Simulation summary

formula, symmetry, method, result
RbK3(TeO3)2, "P321, #150", r2SCAN, electron effective mass in the ab plane 0.99 m_0; electron effective mass along the c axis 1.8 m_0
Sr2ZnBiAs, "Cmc21, #36", r2SCAN+rVV10, electron effective mass along the c axis 0.40 m_0; electron effective mass me* along the a direction 0.51 m_0; electron effective mass along b 2.5 m_0
Rb3Tb2YO6, "C2/m, #12", r2SCAN, electron effective mass me* along the a direction 0.57 m_0; electron effective mass along b 0.57 m_0; me* (⊥ ab) 0.64 m_0
Ho(SO4)(OH), P21/c, r2SCAN, effective mass mn* for electrons 3° away from the a axis 1.4 m_0; electron effective mass me* at 3° from the (001) normal 1.7 m_0; electron effective mass along b 2.5 m_0
FeNb2O6, "Pbcn, #60", r2SCAN+U, electron effective mass along b 5.0 m_0; electron effective mass along the c axis 6.3 m_0; electron effective mass me* along the a direction 7.5 m_0
RbCaNdCl6, "P-31c, #163", r2SCAN+rVV10, electron effective mass in the ab plane 5.0 m_0; electron effective mass along the c axis 18 m_0
Pa2ICl8, "C2/m, #12", r2SCAN+rVV10, electron effective mass along the c axis 1.4 m_0
LaAgSeS, "R-3m, #166", r2SCAN+rVV10, electron effective mass in the ab plane 0.52 m_0; electron effective mass along the c axis 0.81 m_0
PbBe2(PO4)2, "P21/c, #14", r2SCAN, electron effective mass me* at 13° from the (001) normal 1.9 m_0; effective mass mn* for electrons 13° away from the a axis 3.5 m_0; electron effective mass along b 4.6 m_0
IrP2O7, P-1, r2SCAN, electron effective mass at 13° from [101] 12 m_0; effective mass mn* for electrons 22° away from the a axis 17 m_0; conduction-band effective mass at 8° to the b direction 22 m_0
CuGaCrO4, "P4122, #91", r2SCAN+U, electron effective mass in the ab plane 5.9 m_0; electron effective mass along the c axis 8.0 m_0
Ba3LaZnWReO12, "R3m, #160", r2SCAN, electron effective mass in the ab plane 1.6 m_0
Rb4Y3PuO8, R-3m, r2SCAN, electron effective mass in the ab plane 0.58 m_0; electron effective mass along the c axis 0.69 m_0
BaLuFe4O7, "P21, #4", r2SCAN+U, electron effective mass along b 8.9 m_0; electron effective mass at 9° from [10−1] 38 m_0
Cs2Li3AlO4, "Ibam, #72", r2SCAN, electron effective mass along b 0.61 m_0; electron effective mass me* along the a direction 0.64 m_0; electron effective mass along the c axis 1.1 m_0
KIn(TeO3)2, "Pnma, #62", r2SCAN, electron effective mass along b 1.7 m_0; electron effective mass along the c axis 2.0 m_0; electron effective mass me* along the a direction 2.2 m_0
BeCr2O4, "Pnma, #62", r2SCAN+U, electron effective mass along the c axis 2.1 m_0; electron effective mass along b 3.3 m_0
Cs3NaPb4, Cmcm, r2SCAN, electron effective mass along b 0.33 m_0; electron effective mass along the c axis 0.46 m_0; electron effective mass me* along the a direction 0.69 m_0
Sr3In2Cl8, C2/m, r2SCAN+rVV10, electron effective mass along b 0.54 m_0; electron effective mass at 23° from [101] 0.62 m_0; electron effective mass at 17° from [10−1] 0.82 m_0
AgIrF5, C2/c, r2SCAN, electron effective mass in a direction tilted 15 degrees from the c axis 3.7 m_0; effective mass of conduction electrons along a direction inclined 15° to the reciprocal lattice vector a* 31 m_0
KNaZnP2O7, "P21/c, #14", r2SCAN, effective mass of conduction electrons along a direction inclined 7° to the reciprocal lattice vector a* 0.49 m_0; electron effective mass in a direction tilted 7 degrees from the c axis 0.55 m_0; electron effective mass along b 0.57 m_0
C26H28CoN4O12, "P-1, #2", r2SCAN+rVV10, electron effective mass at 30° from [1−10] 10 m_0; electron effective mass at 20° from [111] 25 m_0
C16H26O2S2, "P-1, #2", r2SCAN+rVV10, effective mass of electrons (6° from the normal to the a–c plane) 1.9 m_0; effective mass mn* for electrons 5° away from the a axis 2.3 m_0; electron effective mass me* at 4° from the (001) normal 45 m_0
RbKTi4(PO4)6, R-3, r2SCAN, electron effective mass in the ab plane 12 m_0; electron effective mass along the c axis 9.7 m_0